First-principles data

crystal & space group & system & functional & remark & result \\
\hline
Ag$_{6}$SiSO$_{8}$ & I4$_{1}$/amd & - & rVV10 & - & calculated maximum gap around the Fermi energy 0.942 eV; calculated energy separation between the highest filled and lowest empty states 0.130 eV \\
Sc$_{4}$As$_{3}$S & Cmmm & neutral native arsenic interstitial ($\mathrm{As_{i}}$), 32-atom cell, from the pure elements & PET-OMat-S (machine-learned potential) & - & formation energy 3.57 eV \\
Mg$_{4}$FeRh$_{5}$ & P4/mmm & - & HISS & - & calculated bandgap 0.00 eV \\
TaNb3W5 & Imm2 & - & r2SCAN+D3(BJ)-ATM & - & calculated bandgap 0.00 eV \\
V$_{3}$Al$_{2}$C & P4$_{1}$32 & substitutional lead impurity at the aluminum site ($\mathrm{Pb_{Al}}$), 1 in 8 & r2SCAN & - & substitutional energy 2.57 eV \\
Sc4As3Te & Cmmm & Lu substituting for Sc (next to 5 As and 1 Te), 1 in 16 & HISS & - & DOS near E$_{F}$ (about ±0.4 eV) 0.223 states/eV per atom \\
zirconium carbosulfide MAX phase & P6$_{3}$/mmc & - & r2SCAN & - & E$_{f}$ -1.59 eV/atom \\
ordered In$_{0.625}$Ga$_{0.375}$Te$_{0.25}$Se$_{0.5}$S$_{0.25}$ & Pm & - & r2SCAN+D3(BJ) & - & hole conductivity effective mass (directional harmonic mean) 0.271 m₀; formation energy referenced to the P2/m phases of Ga$_{4}$TeSe$_{2}$S and In$_{4}$TeSe$_{2}$S 13.18 meV per atom \\
(110) Hf$_{2}$FeCu surface & P4/mmm & 8.8 Å film & HSE06 & - & net magnetic moment μ 0.06 Bohr magnetons per atom \\
(100) BaMnCoP$_{2}$ surface & I$\bar{4}$m2 & 7.6 Å film & r2SCAN & doubtful & calculated bandgap 0.00 eV \\
(100) In$_{2}$GaPSb$_{2}$ surface & I$\bar{4}$m2 & 4.4 Å film & PET-MAD-S 1.6 (machine-learned potential) & - & specific surface energy 0.45 J m⁻² \\
La2Pd3PtAgGa3 & Cm & - & mBEEF & doubtful: it includes the strain energy of another functional's geometry & formation energy referenced to the P$\bar{4}$m2 phases of La$_{2}$Pd$_{4}$AgGa$_{3}$ and La$_{2}$Pt$_{4}$AgGa$_{3}$ -4.664 meV per atom \\
ZrAg5 & P4/mmm & (110) surface, 4.1 Å film & HSE06 & doubtful & DOS near E$_{F}$ (about ±0.2 eV) 0.650 states/eV per atom \\
(11$\bar{2}$0) ordered Sc$_{2}$Ga$_{0.5}$Al$_{0.5}$N surface & P$\bar{6}$m2 & 8.0 Å film & PBEsol & - & electron work function 2.76 eV \\
(010) Ba$_{2}$ThAg$_{2}$Se$_{5}$ surface & C2/m & 6.5 Å film & HSE06 & - & conduction band minimum below the vacuum level 2.97 eV \\
Nb8Ru & I4/mmm & - & PET-OMat-S (machine-learned potential) & - & elastic constant C$_{44}$ 24.83 GPa; highest Γ-point phonon frequency of the simulation cell 216.7 cm⁻¹; Poisson's ratio ν$_{H}$ in the Hill approximation 0.405; longitudinal wave speed c$_{L}$ in a polycrystal 5.202 km s⁻¹; transverse wave speed c$_{T}$ in a polycrystalline solid 2.077 km s⁻¹; θ$_{D}$ from elastic constants 268.5 K \\
GaAlSe3 & - & sheet & WC & - & conduction band minimum below the vacuum level 4.35 eV \\
EuAgP & P6$_{3}$/mmc & neutral europium vacancy ($\mathrm{V_{Eu}}$), 24-atom cell & PBEsol & - & near-E$_{F}$ spin polarization 97.86 %; total spin magnetic moment of the cell 47.19 μ_B; largest local magnetic moment (spin contribution) 6.724 μ_B \\
(110) half-Heusler HfPtPb surface & - & 4.5 Å film & HISS & - & calculated bandgap 0.55 eV \\
CoPd$_{2}$Ge$_{5}$Sb$_{3}$ & P1 & - & HSE06 & doubtful: it includes the strain energy of another functional's geometry & formation energy referenced to the P$\bar{1}$ phases of CoPd$_{2}$Sb$_{8}$ and CoPd$_{2}$Ge$_{8}$ 35.16 meV per atom \\
Ca$_{5}$TaN$_{4}$F$_{2}$ & Amm2 & neutral calcium vacancy ($\mathrm{V_{Ca}}$) (4-fold site), 36-atom cell & HSE06 & doubtful: a missing or small moment may come from starting with too little spin, or none & DOS near E$_{F}$ (about ±0.4 eV) 0.074 states/eV per atom \\
ordered MgSn$_{0.5}$Ge$_{0.5}$O$_{3}$ & C2/m & - & r2SCAN & - & E$_{f}$ -2.22 eV/atom \\
Mo$_{3}$Cr$_{4}$ & I4/mmm & - & PBEsol & - & DOS near E$_{F}$ (about ±0.2 eV) 0.755 states/eV per atom; Hill-averaged shear modulus G$_{H}$ 110.9 GPa; VRH-averaged elastic modulus E 293.0 GPa; elastic constant C$_{11}$ 475.9 GPa; elastic constant C$_{12}$ 152.4 GPa; elastic constant C$_{13}$ 181.3 GPa \\
Ta$_{2}$NiRh$_{3}$ & C2 & - & RPA@r2SCAN & doubtful: it includes the strain energy of another functional's geometry & formation energy referenced to the Immm phases of TaRh$_{2}$ and TaNi$_{2}$ -18.54 meV per atom \\
Hf$_{2}$WIrO$_{8}$ & Cmmm & - & r2SCAN+D3(BJ)-ATM & - & largest local magnetic moment (spin contribution) 0.543 μ_B \\
YTiCu$_{3}$Pd$_{3}$ & Pm & - & HSE12s & - & DOS near E$_{F}$ (about ±0.4 eV) 0.446 states/eV per atom \\
RbNa2Bi & Fm-3m & (110) surface, 11.3 Å film & PBEsol & - & specific surface energy 0.28 J m⁻² \\
A15 Cr$_{3}$Ge & - & substitutional aluminum impurity at the chromium site ($\mathrm{Al_{Cr}}$), 1 in 24 & HSE06 & - & substitutional energy -0.42 eV \\
Ba6TiO8 & Fm-3m & - & SevenNet-l3i5+D3(BJ) (machine-learned potential) & - & E$_{f}$ -2.68 eV/atom \\
(100) Pd$_{7}$AlGe$_{2}$ surface & I4/mmm & 4.0 Å film & r2SCAN+D3(BJ)-ATM & - & DOS near E$_{F}$ (about ±0.2 eV) 0.477 states/eV per atom \\
La$_{3}$YBiSb$_{3}$ & Amm2 & - & PET-OMat-S (machine-learned potential) & - & E$_{f}$ -1.17 eV/atom \\
SrCuPtGe$_{2}$ & I$\bar{4}$m2 & substitutional silicon impurity at the germanium site ($\mathrm{Si_{Ge}}$), 1 in 10 & r2SCAN & - & a 4.318 Å; c 10.28 Å; mean distance between the dopant and its 5 nearest neighbours 2.410 Å; ΔV$_{atom}$/V$_{atom}$ -0.602 % \\